[hybrid DFT (HSE06)] 4H-silicon carbide (P63mc, #186), magnesium-for-silicon substitution, 4H polytype, charge -1, spin 1/2, on the quasi-cubic site of Si, about Cs symmetry, nucleus: C with 4 Si at 1.88 to 1.90 Å, 2.88 Å from the atom with the most spin, mean of 2 alike: isotropic ¹³C hyperfine coupling a = 12.0 MHz, axial ¹³C hyperfine coupling b (A∥ = a + 2b) = 7.04 MHz, net spin on the atom (in its Voronoi cell) = 0.062 electrons, net s spin on the atom (in its PAW sphere) = 0.003 electrons, net p spin on the atom (in its PAW sphere) = 0.037 electrons